{"formula": "TaIr₅", "sg": "C2/m", "xc": "DFT-PBEsol", "calculated E_gap [eV]": 0.00}
{"formula": "Hf3BC3", "sg": "P4/mmm", "xc": "MS-B86bl", "mean atomic volume [Å³ per atom]": 11.8}
{"formula": "ZrV₂Al₂", "sg": "P4/mbm", "xc": "DFT (LDA)", "mean density of states in a window of roughly ±0.2 eV centred on EF [states/eV per atom]": 0.942}
{"formula": "MgMnCr4Se8", "sg": "F-43m", "xc": "DFT-HSE06", "E_form [eV per atom]": -1.00}
{"formula": "Ir₃Co", "sg": "Pm3̄m", "xc": "HSE12s", "remark": "doubtful: a missing or small moment may come from starting with too little spin, or none; without LO-TO splitting", "ω_max(Γ) [1/cm]": 207}
{"formula": "zinc-blende ZnTe", "case": "biaxially strained by +2.25% in the (111) plane, cell otherwise fixed", "xc": "DFT-HSE06", "calculated minimum direct energy gap [eV]": 1.919, "measured": "unstrained ZnTe (cubic, F-43m): band gap = 2.26 eV (300 K)"}
{"formula": "half-Heusler HfPtGe", "case": "at a pressure of 5 GPa", "xc": "ωB97X", "calculated E_gap [eV]": 5.54}
{"formula": "SnGeC₄", "sg": "P3m1", "xc": "DFT-r2SCAN", "E_form [eV per atom]": 1.05}
{"formula": "W₂TiAl", "sg": "P4₂/mmc", "xc": "DFT-PBEsol", "E_form [eV per atom]": -0.13}
{"formula": "In₂B₂O₄SeS", "sg": "Cm", "xc": "DFT-HSE06", "calculated minimum direct energy gap [eV]": 2.328}
{"formula": "CrWF₆", "sg": "R3̄", "xc": "MVS", "net spin moment [Bohr magnetons per atom]": 0.00}
{"formula": "Mg₂Cd₃ZnSe₆", "sg": "C222", "xc": "PET-OMAD-S (machine-learned potential)", "Hill-averaged shear modulus GH [GPa]": 15.73, "aggregate Young's modulus Y (VRH) [GPa]": 42.75, "ν (Hill average)": 0.359, "longitudinal sound velocity vl (polycrystalline) [km s⁻¹]": 3.847, "shear sound speed (polycrystalline) [km s⁻¹]": 1.803, "ΘD (elastic) [K]": 202.8}
{"formula": "La₂Fe₂MnRhSi₄", "sg": "C222", "xc": "DFT-PBEsol", "mean atomic volume [Å³ per atom]": 16.2}
{"formula": "WMo5C6", "sg": "P-6m2", "xc": "DFT-PBEsol", "E_form [eV per atom]": -0.23}
{"formula": "Sn₃GeSi₆", "sg": "R3m", "case": "[0001]–[112̄0] shear strain: +1.12%", "xc": "DFT-PBEsol", "softest optical mode frequency at q = 0 (negative if unstable) [1/cm]": 39.16}
{"formula": "Sr₃Lu₂O₅Te", "sg": "P4/mmm", "xc": "DFT-r2SCAN", "mean atomic volume [Å³ per atom]": 19.0}
{"formula": "NiPdZn₅", "sg": "P4/mmm", "xc": "DFT-r2SCAN", "crystallographic density Dx [g/cm^3]": 8.215, "mean distance to the closest neighbouring atom [angstrom]": 2.486, "average nearest-neighbor distance at the 12-coordinate Pd site [angstrom]": 2.731}
{"formula": "ScGaAu2O6", "sg": "P2/m", "xc": "HISS+SOC", "calculated E_gap [eV]": 3.50}
{"formula": "ReTiMo₂Te₈", "sg": "Pmm2", "xc": "r2SCAN+rVV10", "net spin moment [Bohr magnetons per atom]": 0.06}
{"formula": "ZnRh₂Pt", "sg": "I4/mmm", "xc": "AM05", "remark": "doubtful: the average over energy may be far from the value at the Fermi level itself, and can even change the other way", "mean density of states in a window of roughly ±0.2 eV centred on EF [states/eV per atom]": 1.051}
{"formula": "LiO₈", "sg": "F222", "xc": "optPBE-vdW", "calculated E_gap [eV]": 0.00}
{"formula": "MgCrBr₆", "sg": "R3̄", "xc": "MS-PBEl", "remark": "doubtful: it includes the strain energy of another functional's geometry", "E_form [eV per atom]": -0.82}
{"formula": "Sr₃Ca₃As₄P₂", "sg": "P6̄2m", "xc": "DFT-PBEsol", "K0 [GPa]": 49}
{"formula": "YZn₃Ru₂", "sg": "Cmmm", "case": "constrained to the YZn₃Co₂ lattice", "xc": "DFT-r2SCAN", "remark": "without LO-TO splitting", "ω_max(Γ) [1/cm]": 315}